DFT results

Compound, Symmetry, Method, Distance from vanadium to the closest atom in its first coordination shell [Å], d_max from V to its first coordination shell [Å]
Mo2V2S7Se, Pm, PBE+D3(BJ), 2.344, 2.349
monoclinic VWSi4, C2/m, PBE, 2.571, 2.619